DFT results

compound	symmetry	functional	result
MnCo2Al	Fm-3m	PBEsol+DMFT	highest long-lived on-site d-electron moment in the paramagnetic (PM) phase 3.237 μ_B; max. instantaneous d moment 3.461 μ_B
V4WCr	P4/mmm	PBEsol+DMFT	highest long-lived on-site d-electron moment in the paramagnetic (PM) phase 0.321 μ_B; max. instantaneous d moment 1.996 μ_B; quasi-particle mass in units of the bare band mass 1.258